First-principles data

Within HSE06, BaSrScTiO6 in F-43m (remark: doubtful: the cell and its end members may not have kept one structure) is found to have an energy of mixing from Ba2ScTiO6 and Sr2ScTiO6 in the Fm-3m structure of 11.73 meV/atom.